Calculated properties

the aqueous species In(C$_6$H$_5$N$_3$)$_2$(H$_2$O)$_4$³⁺ (octahedral, singlet, ligand bound by 2 ring N, protonated at ring N ×2; ligand, in any protonation state: benzotriazole) was studied in ωB97M-V/SMD//B3LYP-D4 with no outer waters, where its intrinsic atomic orbital (IAO) charge of the In atom equals 1.61 e, its mean intrinsic atomic orbital charge per benzotriazole ligand equals 0.31 e, its average IAO charge per water ligand equals 0.19 e and its maximum hydrogen IAO charge equals 0.447 e.